Simulation summary

At the r2SCAN+rVV10 level, the reaction Ru(EtCp)2 → C14H17Ru* + H* (by C-H scission; Ru(EtCp)2 = bis(ethylcyclopentadienyl)ruthenium) on clean (110) facet of W (1.13 nm² periodic slab model) (remark: crowded by its periodic images) shows a Bader atomic charge of the W atom taking part in the reaction, at the transition state of 0.30 e, a Bader atomic charge of the C atom taking part in the reaction, at the transition state of -0.42 e and a Bader atomic charge of the H atom taking part in the reaction, at the transition state of -0.14 e.

At the LAK ΔSCF on r2SCAN geometries level, the nearest metal to an H on metal at an O vacancy holding one H (charge -1; with two electrons trapped on metals) in In-Ga-Zn oxide (amorphous, 1:3:6 metal atomic ratio) (remark: not checked against measurements; a learned potential made the glass; some sites may ionize in a larger cell; most sites are probably less stable than at charge +1) shows a 1σ spread of the Ga 2p core-level binding-energy shift over 6 sites where that atom is Ga of 0.28 eV.

At the r2SCAN+rVV10 level, the etch step PF3(g) → F (on 1 Ti) + PF2 (on 1 O and 1 Ti) (PF3 breaking its P-F bond) on bare anatase TiO2(101) (1.16 nm² cell) (remark: so low a frequency is only rough) shows a TS imaginary frequency (lower bound) of 179 cm-1.

According to rev-vdW-DF2, CH3 adsorbed on Si-terminated ZrSi2(021) (axes c < a < b) has a smallest bond length between C of the adsorbate and Si of the surface of 1.93 angstrom, a smallest bond length between C of the adsorbate and Zr of the surface of 2.79 angstrom, a smallest bond length between H of the adsorbate and Zr of the surface of 2.27 angstrom and a longest intra-adsorbate C-H bond length of 1.13 angstrom.

According to B2GP-PLYP-D3(BJ)//ωB97X-D3(BJ), gas-phase MoO₂(NH₂)₂ fragmentation yielding MoO₂(NH₂) and NH₂ (remark: not checked against measurements) has a ΔE_diss(0 K) of 3.86 eV.

According to HSE06 ΔSCF on r2SCAN+rVV10 geometries, a C atom (bonded to 3 H and Al) of intact adsorbed AlMeCl2 on clean (100) surface of silicon with p(2×2) ordering of buckled dimers (adsorbed at a surface density of 0.85 × 10¹⁴ per cm²) (remark: its lab check passed, but had no case like this; at best metastable, as a reacted form is lower) has a C 1s BE (vs. E_vac of the adsorbate-free surface, one-point calibration to experiment) of 289.09 eV.

At the HISS level, an H atom in an interstitial position near the boundary between monoclinic ZrO₂(001) and amorphous SiO₂ (6.3 Å from interface 1 in a-SiO₂, bonded to 1 O for q = +1 and to 1 Si for q = -1) (remark: one site in one model; a metastable level in HSE06; its depth differs with its charge; the same calculation in HSE06 missed its lab check) shows a thermodynamic transition level ε(0/-1) referenced to the valence band maximum of monoclinic ZrO₂ of 4.12 eV.

According to r2SCAN + transition-state theory with r2SCAN vibrations, orthorhombic yttrium monosilicide (Cmcm) (stoichiometric composition) (remark: this method missed its lab check on diffusion in compounds; a lower path may exist) has an Ea of the net-transport (non-tracer) diffusivity of Y along b at 300 °C of 4.70 eV, a log10 of the mass-transport (non-tracer) diffusion coefficient of Y along the b axis in cm²/s at 100 °C of -63.0, a log10 of the mass-transport (non-tracer) diffusion coefficient of Y along the b axis in cm²/s at 300 °C of -40.8, a log10 of the mass-transport (non-tracer) diffusion coefficient of Y along the b axis in cm²/s at 400 °C of -34.6, a D0,b(Y), net-transport diffusion coefficient, not tracer of 4 cm²/s and a ΔV* for Y diffusion ∥ b (net transport, not tracer) of 1.51 atomic volumes.

According to r²SCAN, migration of the nickel interstitial in gallium mononitride (path: the lowest for long-range travel within one plane, charge +2) (remark: a rival form or path lies close; the supercell may bias an open shell's anisotropy; not checked against measurements) has a diffusion barrier at -1.5% volume change under isotropic (hydrostatic) strain of 1.688 eV, a diffusion barrier at +1.5% volume change under isotropic (hydrostatic) strain of 1.419 eV, an activation energy for migration under +2% biaxial strain in the (001) plane of 1.376 eV, an Em under [100] uniaxial stress at -1% strain (most favourable orientation) of 1.542 eV and an Em under [100] uniaxial stress at +1% strain (most favourable orientation) of 1.514 eV.

At the ωB97M-V//ωB97X-D3(BJ) level, gaseous TaCl2Br3 (name: tribromodichlorotantalum) shows an energy change on relaxation and rearrangement of the cation after vertical ionization of -0.97 eV and a change in anion energy upon geometry optimization from the neutral structure of -0.24 eV.

According to r²SCAN, an O atom (bonded to 1 In and 2 Ga; 2.71 Å from the defect) at an O vacancy holding two H (charge 0; as two H on metals; the missing O was bonded to 1 In and 3 Ga; nearest metals Ga at 2.1 Å, Ga at 2.1 Å, In at 2.3 Å, Ga at 2.8 Å and In at 3.5 Å) in amorphous In-Ga-O with In:Ga = 1:5 (remark: not checked against measurements; a learned potential made the glass; with the core hole its sign may differ) has an initial-state O 1s binding energy relative to the average for oxygen in the defect-free film of 0.28 eV and an initial-state O 1s core-level binding energy shift relative to the same atom in the defect-free structure of -0.34 eV.

According to r2SCAN-D4//ωB97X-D3(BJ), gaseous Mo(NtBu)(OH)⁺ (triplet, cation of: (tert-butylimido)(hydroxo)molybdenum) (remark: the singlet is spin-contaminated, so the true gap is probably about twice this) has an E(singlet) − E(triplet) of 0.27 eV.

According to RPBE on r2SCAN+rVV10 geometries, one Cr atom on free-standing graphene with a divacancy whose 4 rim atoms each carry one H (remark: not checked against measurements; assumes that the spin changes freely) has a trans-sheet penetration energy barrier measured from the as-landed position of 0.43 eV.

At the RPBE//rev-vdW-DF2 level, the reaction Sc(acac)2* → Sc(acac)* + acac* on Al/Sc-terminated Al3Sc(111) (acac: acetylacetonate) (remark: this method puts whole depositions too far uphill) shows a reaction energy relative to isolated adsorbed species, without coadsorbate interactions of -0.34 eV.

At the r2SCAN+rVV10 level, the reaction O-H* + SiH2(NHtBu)2 → O-SiH2(NHtBu)* + tBuNH2 (first ligand exchange) on amorphous SiO₂ with a surface OH concentration of 4.1 per nm² (1.45 nm² simulation cell) (remark: not checked against measurements; one patch of a glass that a learned potential made) shows a ΔE_ads before reaction (negative if bound) of -1.23 eV, an E(separated products) − E(separated reactants) of -0.90 eV, a ΔE_rxn from the separated reactants to the separated products, at the most favourable site found of -1.37 eV, a product-complex energy relative to the separated reactants (products adsorbed, not yet desorbed) of -1.44 eV and a product desorption energy of 0.54 eV.

According to rev-vdW-DF2, the reaction N2H4* → NH2NH* + H* on Mo(110) precovered with 1.1 PhEt per nm² (1.75 nm² cell, PhEt: ethylbenzene) (remark: this method missed its lab check on clean surfaces' barriers) has an activation energy from the adsorbed reactant of 0.50 eV and an Ea of the reverse step, with the products adsorbed apart as the reference of 1.79 eV.

At the r²SCAN level, Zn-doped wurtzite GaN with 12.5% cation substitution and compensating N vacancies on 4.17% of N sites (zero external stress, random alloy modelled by one Ga₄₂Zn₆N₄₆ SQS) (remark: the same calculation in r2SCAN+rVV10 missed its lab check) shows a basal-plane high-frequency permittivity ε∞,11, 3 ∥ c of 5.72 and an ε∞ parallel to c of 5.87.

At the HSE06 on r2SCAN geometries level, an In atom (bonded to 5 O; 3.98 Å from the defect) at an O vacancy holding one H (charge -1; as H on metal; the missing O was bonded to 3 In and 1 Ga; nearest metals Ga at 1.7 Å, In at 1.8 Å, In at 2.5 Å, Ga at 3.6 Å and Ga at 3.7 Å) in amorphous In-Ga-O with In:Ga = 1:1 (remark: such values missed their lab check, which had only other elements; a learned potential made the glass; metals trap two of the electrons, and in HSE06 such forms are almost never as stable as charge +1) shows a ¹¹⁵In NMR quadrupolar coupling parameter C_Q of -399 MHz.

At the LAK on r2SCAN geometries level, an In atom (bonded to 6 O at 2.12 to 2.26 Å) in amorphous In2O3 (defect-free, quenched sample 4) (remark: such values missed their lab check, which had only other elements; a learned potential made the glass) shows a ¹¹⁵In NMR quadrupolar coupling parameter C_Q of 152 MHz.

At the r²SCAN level, the fluorine-on-oxygen substitutional defect in amorphous indium-gallium-zinc oxide (In:Ga:Zn molar ratio of 4:1:1) (charge -1, as a fluoride ion, with two electrons trapped near it, with F bonded to Ga at 2.01 Å, In at 2.15 Å, Ga at 2.25 Å) (remark: a learned potential made the glass; in a larger cell the conduction band may take its electrons) shows a highest harmonic vibrational frequency of the defect atoms (host fixed) of 404 cm-1 and a q_Bader of that F of -0.80 e.

According to optB88-vdW//rev-vdW-DF2, the decomposition of the SiN adsorbate to N and Si adatoms on silicon-terminated tetragonal WSi₂(112) (remark: the same calculation in rev-vdW-DF2 missed its lab check; the surface itself rearranges; the saddle has no imaginary mode on a rigid slab) has an activation energy from the adsorbed reactant of 0.58 eV.

According to r2SCAN+rVV10, tetragonal (P4mm) PbTiO₃(001) sandwiched between short-circuited Pt(001) electrodes (monodomain ferroelectric of 17 cation planes with PbO terminations, biaxially strained by -2%, fcc platinum epitaxially strained to it, atomically sharp interfaces) (remark: not checked against measurements) has an E⊥ in the film (normal to the film plane, negative if opposing P) of -1.9 MV/cm.

According to r2SCAN+rVV10, the etch step COF2(g) → COF (on 1 N and 1 Si) + F (on 1 Si) (COF2 breaking its C-F bond) on unpassivated β-Si₃N₄ (0001) surface (lateral cell size: 1.50 nm²) (remark: the surface is metastable, as it has a lower form) has an E_HOMO − E_vac of the slab before reaction of -6.21 eV, a lowest unoccupied level of the slab relative to the vacuum level before reaction of -3.33 eV and a change Δp in the outward component of the cell's electric dipole moment from the starting surface to the final state with products adsorbed of 0.01 e Å.

According to scalar-relativistic r2SCAN, a single gas-phase pair of neutral Pd and Os atoms (lowest-energy state found, classical scattering from the repulsive branch, as a function of c.m. collision energy) (remark: not checked against measurements) has a momentum-transport cross section for collisions at 100 eV of 4.97 Å², a momentum-transport cross section for collisions at 300 eV of 3.35 Å², a momentum-transport cross section for collisions at 1000 eV of 2.01 Å² and a momentum-transport cross section for collisions at 3000 eV of 1.14 Å².

According to r²SCAN, an O atom (bonded to 1 Ga and 2 Zn; 2.72 Å from the defect) at an O vacancy holding one H (charge -1; as H on metal; the missing O was bonded to 4 Zn; nearest metals Zn at 1.7 Å, Zn at 2.1 Å, Zn at 2.2 Å, Zn at 2.7 Å and Ga at 3.1 Å) in amorphous Ga-Zn oxide (Ga:Zn = 1:5) (remark: not checked against measurements; a learned potential made the glass; it may ionize in a larger cell; metals trap two of the electrons, and in HSE06 such forms are almost never as stable as charge +1; without the cell's charged background, about 0.2 eV higher per unit of positive charge; with the core hole its sign may differ) has an initial-state O 1s binding energy relative to the average for oxygen in the defect-free film of -0.43 eV and an initial-state O 1s core-level binding energy shift relative to the same atom in the defect-free structure of -0.30 eV.

According to rev-vdW-DF2 on r2SCAN+rVV10 geometries, Fe adatom on a free-standing 1H-WS₂ monolayer containing a single top-layer S vacancy (remark: not checked against measurements) has a crossing barrier from the upper face to the lower face, with the landed adatom as initial state of 3.78 eV and a through-sheet diffusion barrier from below, starting at the landing site of 1.95 eV.

At the transition-state theory on CCSD(T)//PBE0-D3(BJ) level, the gas-phase reaction InMe2(OiPr) + H2O → InMe2(OH) + iPrOH (remark: not checked against measurements; the saddle lies below the separated products; the reactants first form a complex; the barrier from the reactants' complex may be much higher) shows a log10 of the rate per molecule in s⁻¹ at a co-reactant partial pressure of 100 Pa and 300 °C of 6.5 and a log10 of the rate per molecule in s⁻¹ at a co-reactant partial pressure of 100 Pa and 400 °C of 5.9.

According to r²SCAN, C at the coincidence-site interface formed by Ir(111) and wurtzite-type AlN(0001̄) with N termination (A = 0.77 nm² per solute, coincidence lattice of 4:3 surface meshes, azimuthal rotation 30°, AlN strained by 1% and 1%) (remark: this method missed its lab check; an idealized interface, with no sites tried inside the AlN) has a solute-induced change in the work of separation per solute atom in the Rice-Wang model, solute on the Ir side after fracture (negative = embrittling) of -1.85 eV and a segregation-induced change in ideal work of fracture per unit area, solute ending up on the Ir fracture surface of -0.39 J/m2.

According to r²SCAN, the I3 (T2) stacking fault on (0001) in InN (P63mc) (repeated every 52 Å) (remark: not checked against measurements) has a calculated narrowing of the energy gap Eg of 0.055 eV, a valence band edge shift with respect to the perfect crystal of 0.035 eV and a CBM shift relative to the perfect crystal of -0.020 eV.

According to PBE0-D3(BJ) on r2SCAN+rVV10 geometries, one HF molecule in amorphous organosilicate dielectric (SiCOH) with a CH₂ bridge fraction of 0.25 (model composition Si₃₂C₁₆O₄₈H₃₂) (bottleneck geometry for a single cell: centre to nearest atom of the empty glass 2.17 Å, ring composition 9 Si, 1 C and 8 O, shortest guest–glass separation H···O 1.57 Å) (remark: not checked against measurements; the glass is a bond-switching model) has an Ea for permeation (highest transition state on the easiest route through the glass vs. the free gas) of 0.10 eV and a bottleneck energy of the easiest diffusion path through the glass, relative to the most stable site of 0.56 eV.

According to ωB97M-V//ωB97X-D3(BJ), the process e⁻ + CHF₂CN → CHF₂⁻ + CN (DEA, gas phase) (parent molecule: difluoroacetonitrile) (remark: not checked against measurements) has a 0 K thermochemical threshold energy of 4.31 eV.

At the r2SCAN+rVV10 level, t-phase ZrO₂ (P42/nmc) with 12.5% La (cation-site basis) and 3.12% compensating O vacancies (O-site basis) (polar-phase (001) in-plane lattice, ε∥ = -2%, this phase in its lowest-energy epitaxial orientation, single quasirandom Zr₂₈La₄O₆₂ supercell) (remark: the tetragonal cell is distorted, and is tetragonal only on average) shows a mean Z* of La of 4.26 e, a mean Z* of Zr of 5.41 e and a mean Z* of O of -2.72 e.